CaGeO3 (calcium metagermanate) (space group P-1, #2) by DFT (r2SCAN) -> gap slope with pressure 43.9 meV/GPa, calculated gap slope with log volume -3.13 eV, calculated least direct gap slope with log volume -2.49 eV, hydrostatic bulk modulus 71.4 GPa; vs lab value: bulk modulus 82 GPa (wollastonite)
Zr4Co (space group I4/m, #87) by DFT (r2SCAN) -> magnetisation 0.15 T, spin polarisation at Fermi level 7 %
ordered Ta0.5Nb0.5Fe (space group Fm-3m, #225) by DFT (r2SCAN) -> states at the Fermi level 0.70 per eV per atom
Am3SbO3 (space group C2/m, #12) by DFT (r2SCAN) -> electrons per atom (filled shells, Sb 5p) 3.4, band centre from the Fermi level (filled shells, Sb 5p) -1.86 eV, electrons per atom (filled shells, O 2p) 4.7, band centre from the Fermi level (filled shells, O 2p) -4.61 eV
Cr2RhIr5 (space group Amm2, #38) by DFT (r2SCAN) -> nearest neighbours (Cr–Ir) 2.65 Å, nearest neighbours (Cr–Rh) 2.65 Å
CsCrP2Se5S2 (space group C2, #5) by r2SCAN+rVV10 -> electrons per atom (filled shells, Cs 5p) 6.0, band centre from the valence band top (filled shells, Cs 5p) -7.79 eV, electrons per atom (filled shells, Cr 3d) 4.7, band centre from the valence band top (filled shells, Cr 3d) -1.82 eV, electrons per atom (filled shells, P 3p) 2.9, electrons per atom (filled shells, Se 4p) 4.4
Ca3Sc2Ge3O12 (space group Ia-3d) by DFT (r2SCAN) -> electrons per atom (filled shells, O 2p) 5.1, band centre from the valence band top (filled shells, O 2p) -1.77 eV
ScCo2RuC (space group P4/mmm, #123) by DFT (r2SCAN) -> bulk modulus 204 GPa